Simulation summary

[binary-encounter-Bethe (BEB) theory on G0W0 levels//ωB97X-D3(BJ)] gaseous SiMe2(NMe2), name: (dimethylamido)dimethylsilicon (remark: not checked against measurements): total electron-impact ionization cross section at 50 eV = 18.2 Å², total electron-impact ionization cross section at 70 eV = 19.0 Å², total electron-impact ionization cross section at 100 eV = 18.1 Å², total electron-impact ionization cross section at 200 eV = 14.1 Å², total electron-impact ionization cross section at 500 eV = 8.08 Å², total electron-impact ionization cross section at 1000 eV = 4.86 Å²
[ωB97M-V/SMD//B3LYP-D4] oxidation of Si(SiH3)2(OH)-H at its Si-H bond by CH3C(O)OOH with added HF in aqueous solution (cluster model of Si), 3 further explicit waters, etchant at 1 mol/L, its parts already together, multistep oxidation (remark: this method missed its lab check): Gibbs energy barrier at 25 °C (largest rise from the reactants or any minimum reached first) = 107.7 kJ/mol, log10 of the Eyring rate per bond in s⁻¹ (25 °C, 1 mol/L of preassociated etchant) = -6.1
[HISS] O interstitial near the o-Hf0.5Zr0.5O2(100)/a-SiO2 interface, 0.1 Å into the orthorhombic Hf0.5Zr0.5O2 from interface 1, bonded to 2 Hf + 1 Zr at charge +1, bonded to 1 Hf + 1 Si + 1 Zr at charge -2 (remark: one site in one model; a metastable level in HSE06; the defect moves or rebonds away from this site; the same calculation in HSE06 missed its lab check): transition level above valence band of orthorhombic Hf0.5Zr0.5O2 (0/-1) = 3.32 eV, transition level above valence band of orthorhombic Hf0.5Zr0.5O2 (-1/-2) = 2.15 eV
[r2SCAN+rVV10//rev-vdW-DF2] elimination of one N(CH3)2 ligand from surface-bound Mo((CH3)3CN)2(N(CH3)2)2, leaving Mo((CH3)3CN)2(N(CH3)2)* and N(CH3)2* on Mo(321) with a 5.4 Si/nm² precoverage, 1.67 nm² cell (remark: the same calculation in rev-vdW-DF2 missed its lab check on clean surfaces' barriers): activation barrier from the adsorbed reactant = 0.06 eV, energy of the transition state relative to the gas-phase reactant = -3.28 eV, energy of the transition state less that on the clean surface, both relative to the gas = 1.90 eV
[a collision-limit estimate on PBE0-D3(BJ)] the gas-phase reaction Ru(CO)4(PH3) → Ru(CO)4 + PH3 (remark: not checked against measurements): log10 of an upper bound on the high-pressure rate constant in s⁻¹ (200 °C) = 3.9, log10 of an upper bound on the high-pressure rate constant in s⁻¹ (300 °C) = 6.3, log10 of an upper bound on the high-pressure rate constant in s⁻¹ (400 °C) = 8.1
[PBEsol on HSE06 geometries] beta-Ga2O3 (C2/m, No. 12), Se(O), charge +3, spin 1/2, on the O site with 3 Ga at a mean 1.91 Å, about C1 symmetry, nucleus: Ga with 5 O at 1.88 to 2.02 Å and 1 Se at 2.89 Å, 2.89 Å from the atom with the most spin (remark: this charge is never the stable one; the isotropic part lacks core polarization): isotropic ⁶⁹Ga hyperfine coupling a = -11.2 MHz, axial ⁶⁹Ga hyperfine coupling b (A∥ = a + 2b) = 1.31 MHz
[r2SCAN+rVV10] AlN(10-10), with one NH2 on each top Al and one H on each top N, band of the N-H stretch of hydrogen-bonded NH bonded to three Al (one mode per cell) at the reacting site after the step N-H* + N-Hf(NH2)3* → (N)2Hf(NH2)2* + NH3 (earlier: HfCl4 binds at N-H and loses Cl as HCl, then NH3 replaces the grafted group's Cl with NH2, releasing HCl (three times)), 0.9 nm² cell (remark: not checked against measurements; the product may have lower forms): infrared intensity (per cell, field normal to the surface) = 24 km/mol
[PBEsol ΔSCF on HSE06 geometries] fully strained Si0.5Ge0.5 on Si(001), Si atom (bonded to 2 Si at 2.35 to 2.41 Å and 1 Ge at 2.40 Å; 2.1 Å from the defect's centre; 6.2 Å into the Si0.5Ge0.5 from the interface) at a Ge vacancy (charge -1; spin moment 1 μB; 4.9 Å into the Si0.5Ge0.5 from the interface) in a stack (remark: atoms' shifts narrowly missed their lab check; one small model of the interface; the mean of any spin-split line; the frozen core made Si's shifts 12% too large in test molecules): core-level Si 2p binding-energy shift (relative to the same atom without the defect) = -0.70 eV
[HSE] monoclinic ZrO2, Ca(Zr), charge -1, spin 1/2, about C1 symmetry, nucleus: Zr with 7 O at 2.03 to 2.31 Å, 4.55 Å from the atom with the most spin (remark: this charge is never the stable one; the isotropic part lacks core polarization): axial ⁹¹Zr hyperfine coupling b (A∥ = a + 2b) = -0.39 MHz
[PBE0-D3(BJ)//ωB97X-D3(BJ)] gas-phase ion-pair formation e⁻ + Nb(O)HEt2 → Nb(O)HEt⁻ (rearranged) + C2H5⁺ + e⁻ (remark: not checked against measurements): thermochemical threshold energy at 0 K = 9.92 eV
[PBEsol on HSE06 geometries] alpha-quartz SiO2, Tc(Si), charge +1, spin 1, about C2 symmetry, nucleus: Si with 4 O at 1.59 to 1.66 Å, 3.23 Å from the atom with the most spin, mean of 2 alike: net spin on the atom (in its Voronoi cell) = 0.009 electrons
[r2SCAN+rVV10] MeOH adsorbed on 4H-SiC(000-1), with one H on each top C atom, coverage 1.02 per nm², intact: shortest nonbonded distance from adsorbate H to surface H = 2.05 Å, largest change in O-H bond length on adsorption = 0.003 Å, largest change in C-O bond length on adsorption = -0.002 Å, largest change in C-H bond length on adsorption = 0.002 Å
[r²SCAN] amorphous InGaZnO_x (In/Ga/Zn molar ratio 3/2/1), Ga atom (bonded to 4 O; 2.60 Å from the defect) at an O vacancy (charge 0; the missing O was bonded to 1 In, 1 Ga and 1 Zn; nearest metals Zn at 2.1 Å, In at 2.3 Å, Ga at 2.5 Å, Ga at 2.6 Å and Zn at 3.2 Å) (remark: not checked against measurements; a learned potential made the glass; with the core hole its sign may differ): initial-state Ga 1s binding-energy shift (relative to its element's mean in the defect-free film) = -0.07 eV, initial-state Ga 1s binding-energy shift (relative to the same atom without the defect) = 0.08 eV
[HISS] Ge vacancy near the SiO2/Si0.5Ge0.5(001) interface (Si0.5Ge0.5 strained to Si), 2.0 Å into the Si0.5Ge0.5 from interface 2, at a site bonded to 1 Ge + 3 Si (remark: one site in one model; one charge is only metastable; the defect moves or rebonds away from this site; a nearby site is lower; a lower state of another sort isn't counted; includes a wider rearrangement of the stack; its rebonding leaves an atom further out short of a bond; not converged with the cell's size; the same calculation in HSE06 missed its lab check): transition level above valence band of Si0.5Ge0.5 (-2/-3) = 1.12 eV
[G0W0@ωB97X-D3(BJ)//ωB97X-D3(BJ)] gaseous Y(NH2)2, name: diamidoyttrium (remark: not checked against measurements): binding energy of occupied level 7 (counted from the highest, with levels of like energy grouped) = 25.0 eV, binding energy of occupied level 8 (counted from the highest, with levels of like energy grouped) = 32.3 eV
[DFT-LDA] zinc blende GaN with Be on 25% of the cation sites and Sn on 25% of the cation sites, stress-free, one quasi-random Ga24Be12Sn12N48 cell (remark: not checked against measurements): lattice constant a = 4.442 Å